When gupeiite (Fe3Si) is calculated with optB86b-vdW, the energy of formation is -0.3 eV/atom. In experiments on it, the formation enthalpy is -93.8 kJ/mol (298 K). When magnesium hafnium niobium carbide (MgHfNbC) (P2/m, No. 10) is calculated with HSE06, the density of states within about 0.2 eV of the Fermi level is 0.473 states/eV per atom, the shear modulus (Hill average) is 62.80 GPa, the Young's modulus (Hill average) is 156.5 GPa, the Poisson's ratio (Hill average) is 0.246, the longitudinal speed of sound in a polycrystal is 4.968 km/s and the transverse speed of sound in a polycrystal is 2.883 km/s.